{"formula": "Mg3Sb2", "sg": "P-3m1", "xc": "HSE06", "theoretical least direct gap [eV]": 1.82}